DFT results

Formula	Symmetry	Functional	Maximum on-site magnetic moment [μB]	Volume magnetization μ0M [T]	Magnitude of the spin polarization at the Fermi level [%]	Energetic preference for ferromagnetism over the lowest-lying alternative ordering [meV per magnetic atom]
MoMn4B2P	I4/mcm	r2SCAN	2.59	1.30	28	29.2